| formula | space group | case | lab value | theory | remark | result |
|---|---|---|---|---|---|---|
| C15 ZrV2 | Fd-3m, #227 | - | density = 6.4 g/cm³, a = 7.44 Å (C15, X-ray diffraction) | r²SCAN | - | calculated density 6.510 g/cc; mean nearest-neighbour distance 2.741 Å; a-axis lattice constant 7.331 Å; mean bond length between the Zr site and its 16 nearest neighbours 3.073 Å |
| ZrNbO4 | P-4m2, #115 | - | - | GGA-PBEsol | - | calculated density 6.430 g/cc; mean nearest-neighbour distance 2.058 Å; a-axis lattice constant 3.559 Å; c-axis lattice parameter 5.060 Å; mean bond length between the Nb site and its 4 nearest neighbours 2.042 Å |
| InYTe3 | Cc | - | - | GGA-PBE | - | calculated density 5.188 g/cc; mean nearest-neighbour distance 2.853 Å; a-axis lattice constant 13.45 Å; unit-cell parameter b 7.484 Å; c-axis lattice parameter 7.947 Å; conventional unit cell angle β 110.1 ° |
| Pd4Cu5Sn3 | P3m1, #156 | - | - | GGA-PBEsol | - | calculated density 10.29 g/cc; mean nearest-neighbour distance 2.652 Å; a-axis lattice constant 4.375 Å; c-axis lattice parameter 10.70 Å; mean distance between the Pd site and its first-shell neighbors 2.745 Å |
| Na2Se | P63/mmc, #194 | - | Na2Se (Fm-3m): density = 2.62 g/cm³ (298 K) | GGA-PBE | - | calculated density 2.947 g/cc; mean nearest-neighbour distance 2.974 Å; a-axis lattice constant 4.875 Å; c-axis lattice parameter 6.844 Å; mean bond length between the Se site and its 3 nearest neighbours 2.814 Å |
| Cs4SnS4 | P-43m | +3.6% biaxial strain in the (001) plane | - | GGA-PBEsol | - | calculated density 3.699 g/cc; mean nearest-neighbour distance 2.888 Å; min. Cs–1NN distance 3.475 Å; largest Cs–ligand distance in the first coordination shell 3.825 Å; strain along the (001) plane normal -1.957 % |
| ZnCr2O2Se2 | Cm | no spin | - | GGA-PBEsol | - | calculated density 6.149 g/cc; mean nearest-neighbour distance 2.036 Å |
| Co2Rh | P-3m1 | - | - | GGA-PBE | - | calculated density 9.980 g/cc; mean nearest-neighbour distance 2.507 Å; a-axis lattice constant 2.606 Å; c-axis lattice parameter 6.245 Å; mean bond length between the Rh site and its 12 nearest neighbours 2.615 Å |
| anatase-type SnO2 | - | - | SnO2 (cassiterite, P42/mnm): density = 6.95 g/cm³ (single crystal) | r²SCAN | - | calculated density 6.102 g/cc; mean nearest-neighbour distance 2.058 Å; a-axis lattice constant 4.005 Å; c-axis lattice parameter 10.23 Å; shortest Sn nearest-neighbor distance 2.058 Å |
| ordered ZnS0.5Se0.5 | I212121, #24 | - | - | GGA-PBEsol | - | calculated density 4.835 g/cc; mean nearest-neighbour distance 2.353 Å; a-axis lattice constant 5.498 Å; unit-cell parameter b 5.498 Å; c-axis lattice parameter 21.97 Å |
| Al2GaBNAs3 | Amm2, #38 | - | - | GGA-PBEsol | - | calculated density 4.508 g/cc; mean nearest-neighbour distance 2.015 Å; a-axis lattice constant 3.595 Å; unit-cell parameter b 7.340 Å; c-axis lattice parameter 10.42 Å; mean distance between the As site and its first-shell neighbors 2.095 Å |
| hcp Co | P63/mmc, #194 | - | density = 8.8 g/cm³ (hcp, 298 K), a = 2.507, c = 4.069 Å (293 K) | GGA-PBEsol | - | calculated density 9.484 g/cc; mean nearest-neighbour distance 2.435 Å; a-axis lattice constant 2.452 Å; c-axis lattice parameter 3.962 Å; mean bond length between the Co site and its 12 nearest neighbours 2.444 Å |
| SnWO5 | Pmn21, #31 | - | - | GGA-PBEsol | - | calculated density 6.445 g/cc; mean nearest-neighbour distance 1.886 Å; a-axis lattice constant 3.797 Å; unit-cell parameter b 3.859 Å; c-axis lattice parameter 13.45 Å; mean bond length between the Sn site and its 5 nearest neighbours 2.020 Å |
| LuAg2In | Fm-3m, #225 | - | - | GGA-PBE | - | calculated density 10.06 g/cc; mean nearest-neighbour distance 3.004 Å; a-axis lattice constant 6.937 Å; mean bond length between the Ag site and its 8 nearest neighbours 3.004 Å |
| TiOsSb | P31m, #157 | - | - | GGA-PBEsol | - | calculated density 11.18 g/cc; mean nearest-neighbour distance 2.548 Å; a-axis lattice constant 6.556 Å; c-axis lattice parameter 4.309 Å; mean bond length between the Sb site and its 9 nearest neighbours 2.804 Å |
| TiZr2NbSi8 | Pmm2, #25 | - | - | r²SCAN | - | calculated density 4.854 g/cc; mean nearest-neighbour distance 2.538 Å; a-axis lattice constant 3.605 Å; unit-cell parameter b 3.628 Å; c-axis lattice parameter 14.33 Å; mean bond length between the Zr site and its 10 nearest neighbours 2.794 Å |
| PdO2 | Fm-3m | - | PdO2 (rutile, P42/mnm): density = 7.44 g/cm³ (powder, pycnometric) | GGA-PBE | - | calculated density 7.332 g/cc; mean nearest-neighbour distance 2.167 Å; a-axis lattice constant 5.005 Å; shortest Pd nearest-neighbor distance 2.167 Å |
| Ta2I | C2/m | - | - | r²SCAN | - | calculated density 12.64 g/cc; mean nearest-neighbour distance 2.731 Å; a-axis lattice constant 5.487 Å; unit-cell parameter b 3.510 Å; c-axis lattice parameter 6.706 Å; conventional unit cell angle β 96.21 ° |
| BiPS4 | Cmcm, #63 | - | BiPS4 (Ibca): density = 4.18 g/cm³ (single crystal, directly measured density) | r²SCAN | - | calculated density 3.878 g/cc; mean nearest-neighbour distance 2.139 Å; a-axis lattice constant 8.690 Å; unit-cell parameter b 7.603 Å; c-axis lattice parameter 9.546 Å; mean distance between the S site and its first-shell neighbors 2.047 Å |
| Nb3MoO8 | Cmmm, #65 | - | - | r²SCAN | - | calculated density 5.921 g/cc; mean nearest-neighbour distance 2.010 Å; a-axis lattice constant 6.888 Å; unit-cell parameter b 6.924 Å; c-axis lattice parameter 5.911 Å; mean bond length between the Mo site and its 6 nearest neighbours 2.082 Å |
| fcc Fe | Fm-3m, #225 | - | density = 7.65 g/cm³ (γ, fcc, high-temperature phase), a = 3.647 Å (γ, fcc, above 912 C) | GGA-PBE | not the ground state; doubtful: the run may have ended in a false, metastable or unconverged electronic or spin state | calculated density 8.774 g/cc; mean nearest-neighbour distance 2.463 Å; a-axis lattice constant 3.484 Å; mean bond length between the Fe site and its 12 nearest neighbours 2.463 Å |
| Na3ScI6 | Fm-3m, #225 | - | - | GGA-PBE | - | calculated density 3.418 g/cc; mean nearest-neighbour distance 3.167 Å; a-axis lattice constant 11.94 Å; mean distance between the Na site and its first-shell neighbors 3.996 Å |
| Pb2Si3C3Sn2 | R3m, #160 | - | - | DFT-LDA | - | calculated density 7.244 g/cc; mean nearest-neighbour distance 2.251 Å; a-axis lattice constant 3.205 Å; c-axis lattice parameter 59.69 Å; mean distance between the Pb site and its first-shell neighbors 3.267 Å |
| Ni4GeSi3 | R3 | - | - | GGA-PBE | - | calculated density 6.787 g/cc; mean nearest-neighbour distance 2.385 Å; a-axis lattice constant 6.436 Å; c-axis lattice parameter 8.015 Å; mean bond length between the Ni site and its 13 nearest neighbours 2.621 Å |